formula; space group; functional; mean distance from V to its 11 nearest neighbours [Å]
zirconium vanadium tungsten silicide (Zr₂VW₃Si₃); Amm2; DFT-r2SCAN; 2.809